{"formula": "cubic Nd6Cu16Al7", "sg": "Fm-3m", "case": "compare: mixture", "xc": "RPBE against the same mixture", "RPBE formation energy with respect to the mixture of competing phases [meV atom⁻¹]": 32}
{"formula": "NdCuO2", "sg": "R-3m", "case": "compare: mixture", "xc": "RPBE against the same mixture", "RPBE formation energy with respect to the mixture of competing phases [meV atom⁻¹]": -47}
{"formula": "orthorhombic Ni2Sb", "sg": "Pnma", "case": "compare: mixture", "xc": "RPBE against the same mixture", "RPBE formation energy with respect to the mixture of competing phases [meV atom⁻¹]": 107}
{"formula": "rhombohedral LiTh4Sb2Te3", "sg": "R-3m", "case": "compare: mixture", "xc": "RPBE against the same mixture", "RPBE formation energy with respect to the mixture of competing phases [meV atom⁻¹]": 11}
{"formula": "TiRe4OsN2", "sg": "P-3m1", "case": "compare: mixture", "xc": "RPBE against the same mixture", "RPBE formation energy with respect to the mixture of competing phases [meV atom⁻¹]": 64}
{"formula": "hexagonal W2CO2", "sg": "P63/mmc", "case": "compare: mixture", "xc": "RPBE against the same mixture", "RPBE formation energy with respect to the mixture of competing phases [meV atom⁻¹]": -32}
{"formula": "tetragonal BaAl4", "sg": "I4/mmm", "case": "compare: mixture", "xc": "RPBE against the same mixture", "RPBE formation energy with respect to the mixture of competing phases [meV atom⁻¹]": -101}
{"formula": "orthorhombic Y3Cu4Si4", "sg": "Immm", "case": "compare: mixture", "xc": "RPBE against the same mixture", "RPBE formation energy with respect to the mixture of competing phases [meV atom⁻¹]": 3}
{"formula": "orthorhombic chromium oxide bromide", "sg": "Pmmn", "case": "compare: mixture", "xc": "RPBE against the same mixture", "RPBE formation energy with respect to the mixture of competing phases [meV atom⁻¹]": 48}
{"formula": "cubic CaSn3", "sg": "Pm-3m", "case": "compare: mixture", "xc": "RPBE against the same mixture", "RPBE formation energy with respect to the mixture of competing phases [meV atom⁻¹]": -12}
{"formula": "cubic Dy6Ni16Si7", "sg": "Fm-3m", "case": "compare: mixture", "xc": "RPBE against the same mixture", "RPBE formation energy with respect to the mixture of competing phases [meV atom⁻¹]": 29}
{"formula": "TiGeSe", "sg": "P4/nmm", "case": "compare: mixture", "xc": "RPBE against the same mixture", "RPBE formation energy with respect to the mixture of competing phases [meV atom⁻¹]": 71}